Calculated properties

- rhombohedral Cs2SiCl3I3 in #160: DFT-PBE calculated smallest direct gap 1.101 eV